Computed values

Crystal, Symmetry, Functional, Shear modulus of elasticity [GPa], E [GPa]
BaSr2Mn2Si4O14, "C2, No. 5", r2SCAN, 43, 114
Zr4CN3, "C2/m, No. 12", r2SCAN, 167, 412
B1 neodymium antimonide, -, r²SCAN+rVV10, 37, 93
Tl4MgCl6, "Im-3m, No. 229", r²SCAN+rVV10, 11, 26